We ran DFT-r2SCAN on Be2 Ni2 Th1 (space group I4/mmm) and found that its formation energy is -0.31 eV/atom. When Na3Fe4O8 (space group P-4) is calculated with DFT-r2SCAN, the formation energy is -1.67 eV/atom. When Ba1 Fe1 La1 O6 Ti1 (space group F-43m) is calculated with r²SCAN+U, the formation energy is -3.08 eV/atom. When Cs1 Li3 Te2 (space group P-3m1) is calculated with DFT-r2SCAN, the formation energy is -1.20 eV/atom. When As2 Ba1 Zn1 (space group Imm2) is calculated with DFT-r2SCAN, the formation energy is -0.87 eV/atom. We ran r²SCAN+rVV10 on K1 Nb1 O6 Pb1 Tc1 (space group Ima2) and found that its formation energy is -2.09 eV/atom. When Be2 H2 O12 S3 (space group C2) is calculated with DFT-PBE, the formation energy is -1.53 eV/atom. We ran DFT-PBE on FeCr2S4 (space group R-3m) and found that its formation energy is -0.57 eV/atom. When FeCr2S4 (daubreelite, Fd-3m) is measured, the formation enthalpy is -566.8 kJ/mol (298.15 K).